Computed values

- Zr$_5$TiN$_6$ [C2/m]: r2SCAN compression modulus 263 GPa